Computed values

Calculations on an O atom (bonded to 1 In, 1 Ga and 1 Zn; 2.71 Å from the defect) at an O vacancy (charge +2; the missing O was bonded to 1 In, 1 Ga and 1 Zn; nearest metals Zn at 2.3 Å, In at 3.3 Å, Ga at 3.3 Å and In at 3.6 Å) in low-density a-InGaZnO4 model with ρ = 4.75 g·cm⁻³ with LAK on r2SCAN geometries (remark: such values missed their lab check; a learned potential made the glass) yield an oxygen-17 quadrupolar coupling C_Q of 4.62 MHz.